Computed values

Q: What does r2SCAN+rVV10 give for the reaction H2O(g) → OH* + H* (dissociative adsorption; OH goes to the In atom and H to the P atom) at two top atoms that face each other across a trough (bare In and bare P) on clean InP(110) slab (in-plane supercell area of 1.47 nm²) (remark: charges from the smooth valence density)?
A: The atoms-in-molecules (Bader) charge on the reacting indium in the activated complex is 1.11 e, the atoms-in-molecules (Bader) charge on the reacting phosphorus in the activated complex is -0.65 e, the atoms-in-molecules (Bader) charge on the reacting oxygen in the activated complex is -1.26 e and the atoms-in-molecules (Bader) charge on the reacting hydrogen in the activated complex is 0.13 e.